Calculated properties

According to r²SCAN, TaPd2Pt5 (space group I4/mmm) has a volume of 15.4 Å^3/atom.

At the r²SCAN level, Rb2IrCl2F4 (space group C2/m) shows a hole effective mass along the a axis of 3.4 m_e and a hole effective mass along the b axis of 8.9 m_e.